DFT results

Crystal & Symmetry & Case & Functional & Calculated band gap [eV] \\
\hline
Zr4Pd2N & Fd-3m & no spin & r2SCAN & 0.00 \\